| compound | space group | case | method | remark | ²⁷Al Fermi contact coupling A_iso [MHz] | ²⁷Al anisotropic hyperfine constant b (A∥ = a + 2b) [MHz] |
|---|---|---|---|---|---|---|
| wurtzite aluminum nitride | - | N vacancy complexed with C at the N position, charge -1, spin 1/2, about Cs symmetry, nucleus: Al with 3 N at 1.89 to 1.91 Å, 3.07 Å from the atom with the most spin | HSE06 | the isotropic part lacks core polarization | 191 | 14.2 |
| α-Al2O3 | R-3c | Ge on Al's site, charge -2, spin 1/2, about C3 symmetry, nucleus: Al with 6 O at 1.78 to 2.00 Å, 4.04 Å from the atom with the most spin, mean of 3 alike | HSE06 | this charge is never the stable one; the isotropic part lacks core polarization | 2.84 | 0.36 |